According to r²SCAN+rVV10, amorphous Hf74Y15Si11 oxynitride with 20% N (remark: a learned potential made the glass) has a density of 8.34 g/cm³.

At the r²SCAN+rVV10 level, melt-quenched amorphous Al₀.₈₆Hf₀.₁₄O₁.₅₇ (remark: a learned potential made the glass) shows a density of 4.35 g/cm³.

At the r²SCAN+rVV10 level, melt-quenched amorphous Hf₀.₇₉Al₀.₂₁OxNy (N/(N+O) = 0.07) (remark: a learned potential made the glass) shows a density of 8.53 g/cm³.

According to DFT (r2SCAN), amorphous Co90B10 (remark: a learned potential made the glass; some cells are partly ordered) has a density of 8.67 g/cm³.

According to r²SCAN+rVV10, melt-quenched amorphous Ge₀.₅Te₀.₅ (remark: a learned potential made the glass) has a density of 5.53 g/cm³.

According to r²SCAN+rVV10, melt-quenched amorphous Hf₀.₇₆Al₀.₁₈La₀.₀₆OxNy (N/(N+O) = 0.24) (remark: a learned potential made the glass) has a density of 8.60 g/cm³.

At the r²SCAN+rVV10 level, melt-quenched amorphous As₁₉S₃₁Sb₅₀ (remark: a learned potential made the glass) shows a density of 5.004 g/cm³, a Young's modulus of 27.806 GPa, a mean coordination of 2.783, a mean bond length of 2.636 Å and a formation energy of -0.029 eV/atom.

At the r²SCAN+rVV10 level, amorphous In56Si25Sn11Zn8 oxide (remark: a learned potential made the glass) shows a density of 5.61 g/cm³.